DFT results

Sb substituting for Te (site 4 of 6) in Ge3Bi2Te6 (Cm) (1 in 18) was studied in HSE06, where its density of states within about 0.4 eV of the Fermi energy equals 0.145 states/eV per atom.
Within vdW-DF, YTaAl(100) surface (No. 129) (film 10.1 angstroms in thickness) is found to have a density of states within about 0.2 eV of the Fermi energy of 1.024 states/eV per atom.
Within HISS, Pb3SSe2 (No. 12) is found to have a V/N of 28.2 Å³ per atom.
Within LDA, a neutral Te_Ti center in TiMoS2Te2 (No. 187) (24 atoms per supercell, pure elements as reference) (remark: doubtful: it includes the strain energy of another functional's geometry) is found to have an energy of formation of 3.97 eV.
GaAl2As2Sb (No. 44) was studied in PBEsol (remark: doubtful), where its directional harmonic mean hole mass ⟨1/m_h*⟩⁻¹ equals 0.168 m₀.
Within HSE06, a Sn_Bi center (site 4 of 4) in Bi8Te3 (No. 12) (substituted fraction x = 1/24) is found to have a calculated gap between the highest occupied and lowest unoccupied levels of 0.000 eV.
Within r2SCAN, Ca4IrPt (No. 15) is found to have an enthalpy of formation of -0.59 eV atom⁻¹.
Within rVV10, SnGeTe2 (No. 63) (remark: doubtful: it relaxed to a cell whose proportions differ from the given one's by over 8%) is found to have a density of states within about 0.4 eV of the Fermi energy of 0.251 states/eV per atom and a ΔE_mix vs. I4/mmm GeTe and I4/mmm SnTe of 7.641 meV per atom.
A neutral Si_Cu center in ZrTiCu2Si4 (No. 99) (32 atoms per supercell, pure elements as reference) was studied in optB88-vdW (remark: doubtful: it includes the strain energy of another functional's geometry), where its energy of formation equals 0.13 eV.
Within PBEsol+DMFT, the (110) surface of Fe5Al4Si (P4/mmm) (4.0 Å film) is found to have a calculated energy band gap of 0.00 eV.
Mg2Hg3Zn2Te7 (No. 8) was studied in AM05 (remark: doubtful: it includes the strain energy of another functional's geometry), where its enthalpy of formation equals -0.37 eV atom⁻¹.
Within OFR2, a neutral S_i center in Mg2OS (No. 59) (32 atoms per supercell, pure elements as reference) (remark: doubtful: it includes the strain energy of another functional's geometry) is found to have an energy of formation of 2.20 eV.
Nb2WTiC4 (R3m) was studied in PBEsol, where its lowest optical phonon frequency at Γ (imaginary shown as negative) equals 89.74 1/cm.
Within LDA, a neutral P_i center in CrPO4F (No. 15) (28-atom supercell) is found to have a net spin magnetization integrated over the cell of 13 μB and a highest spin moment of any atom of 3.932 μB.
Within DD-RSH-CAM, K2MnH6 (No. 225) is found to have a calculated largest gap near E_F of 5.415 eV, a calculated gap between the highest occupied and lowest unoccupied levels of 5.415 eV and a highest spin moment of any atom of 3.058 μB.
Within SevenNet-l3i5 (machine-learned potential), a neutral Au_Pd center in CrPdAu2 (No. 123) (32 atoms per supercell, pure elements as reference) is found to have an energy of formation of 0.37 eV.
Si substituting for In (site 7 of 7) in In7P2As4Sb (Cm) (1 in 21) was studied in PBEsol (remark: doubtful), where its substitutional energy equals 0.95 eV.
Within r2SCAN, Fe5Si(11-20) surface (No. 164) (film 7.9 angstroms in thickness) is found to have a work function of 4.85 eV.
Fe2Si8As3P5 (No. 1) was studied in PBEsol, where its V/N equals 16.4 Å³ per atom.
Within PBEsol, BaMgAu2Ga(100) surface (No. 119) (film 6.6 angstroms in thickness) (remark: doubtful) is found to have a density of states within about 0.2 eV of the Fermi energy of 0.461 states/eV per atom.
The (11-20) surface of AuSn2Bi (R-3m) (6.4 Å film) was studied in PBEsol (remark: doubtful), where its density of states within about 0.2 eV of the Fermi energy equals 0.553 states/eV per atom.
A Ge_Sb center in RbSbF3Br (No. 2) (substituted fraction x = 1/6) was studied in HISS (remark: doubtful: the result may have an error that comes from the set-up or the analysis), where its highest spin moment of any atom equals 0.178 μB.
Within r2SCAN+D3(BJ), a 2D sheet of SrBi2O4 (No. 166) (1-layer) (remark: doubtful: two programs disagree under rVV10) is found to have an electron effective mass of 1.71 m₀.
A neutral vanadium-on-Zn antisite defect in V2ZnN (No. 166) (28-atom supercell) was studied in HSE12s, where its density of states within about 0.4 eV of the Fermi energy equals 0.431 states/eV per atom.
A Si_Ga center in Ca2Mg3Ga (No. 166) (with 25% silicon) was studied in HSE06, where its density of states within about 0.4 eV of the Fermi energy equals 0.505 states/eV per atom.
RuPdGa2 (No. 225) was studied in HSEsol, where its calculated energy band gap equals 0.00 eV.
Within HSE06, Ni2AgAl3 (No. 156) is found to have a density of states within about 0.2 eV of the Fermi energy of 0.321 states/eV per atom.
Within r2SCAN, the (100) surface of HfNb2Si2 (P4/mbm) (13.6 Å film) is found to have an average distance from each atom to its closest neighbor of 2.559 Å, a vertical distance between the film's topmost and bottommost nuclei of 12.19 Å and a shortest interatomic distance of 2.423 Å.
Within SG4, RbZnP(11-20) surface (No. 187) (film 8.1 angstroms in thickness) is found to have a calculated energy band gap of 1.30 eV.
Within PBEsol, MoNi2Si3(11-20) surface (No. 160) (film 3.7 angstroms in thickness) is found to have a surface energy of 1.92 J/m^2.
Within WC, Ti3Pt3Ge2Si (No. 44) is found to have a calculated energy band gap of 0.89 eV.
Within PBEsol, a Sb_Bi center in BaPd4Bi2 (No. 136) (substituted fraction x = 1/8) is found to have a substitutional energy of -0.62 eV.